germanium arsenide in P4/mmm by DFT-PBE → density ρ 6.090 g cm⁻³, mean nearest-neighbour distance 2.701 Å, average distance d_avg from Ge to the 6 nearest atoms 2.720 Å, average distance d_avg from As to the 6 nearest atoms 2.720 Å [experiment: GeAs (tetragonal high-pressure phase (distorted NaCl), quenched, I4mm): density 6.1 g/cm³ (X-ray density)]